Calculated properties

Calculations on an isolated sheet of Bi1 Sb1 Te3 with DFT (PBEsol) (remark: doubtful) yield a calculated smallest direct gap of 1.090 eV.